Calculated properties

compound  symmetry  method  result
cubic Cl6NaPu  Fm-3m  r2SCAN+rVV10  size of the spin moment per plutonium atom with spin-orbit interaction included 2.91 μ_B
monoclinic Ca2K3Te6U  C2/m  r2SCAN+rVV10  size of the spin moment per uranium atom with spin-orbit interaction included 1.52 μ_B
Co2NiIr  P2/m  r2SCAN meta-GGA  size of the spin moment per nickel atom with spin-orbit interaction included 0.64 μ_B; size of the spin moment per iridium atom with spin-orbit interaction included 0.56 μ_B; total spin moment M_spin with spin–orbit coupling (SOC) 4.96 μB per formula unit
monoclinic P4PuUY2  P2/m  r2SCAN meta-GGA  size of the spin moment per uranium atom with spin-orbit interaction included 1.99 μ_B; size of the spin moment per plutonium atom with spin-orbit interaction included 4.46 μ_B
orthorhombic CoIrRhTa  Pmmm  r2SCAN meta-GGA  size of the spin moment per cobalt atom with spin-orbit interaction included 1.57 μ_B
triclinic Cs2I8TlU  P-1  r2SCAN+U  size of the spin moment per uranium atom with spin-orbit interaction included 1.48 μ_B
monoclinic Bi3Fe4LaO12  Pm  r2SCAN+U  size of the spin moment per iron atom with spin-orbit interaction included 3.93 μ_B
PdPtF6  P21/c  r2SCAN meta-GGA  size of the spin moment per palladium atom with spin-orbit interaction included 1.38 μ_B; total spin moment M_spin with spin–orbit coupling (SOC) 1.98 μB per formula unit
tetragonal CuSnV2  P4/mmm  r2SCAN meta-GGA  size of the spin moment per vanadium atom with spin-orbit interaction included 1.79 μ_B
hexagonal Hf2Mn3Ru  P63/mmc  r2SCAN meta-GGA  size of the spin moment per manganese atom with spin-orbit interaction included 2.89 μ_B
Ba2CeSbO6  C2/m  r2SCAN+U  size of the spin moment per cerium atom with spin-orbit interaction included 0.92 μ_B; total spin moment M_spin with spin–orbit coupling (SOC) 0.99 μB per formula unit
orthorhombic AmMn2O8Sr3  Amm2  r2SCAN+U  size of the spin moment per manganese atom with spin-orbit interaction included 3.08 μ_B; size of the spin moment per americium atom with spin-orbit interaction included 5.25 μ_B; total spin moment M_spin with spin–orbit coupling (SOC) 12.83 μB per formula unit
UVB4  Pbam  r2SCAN meta-GGA  size of the spin moment per uranium atom with spin-orbit interaction included 1.24 μ_B
Ag3PuI2F6  C2/m  r2SCAN+U  size of the spin moment per plutonium atom with spin-orbit interaction included 2.61 μ_B; total spin moment M_spin with spin–orbit coupling (SOC) 2.85 μB per formula unit
trigonal CoEuO6Te  P-31c  r2SCAN+U  size of the spin moment per europium atom with spin-orbit interaction included 5.97 μ_B
monoclinic PaSe4Tl2Y  P2/m  r2SCAN+rVV10  size of the spin moment per protactinium atom with spin-orbit interaction included 1.16 μ_B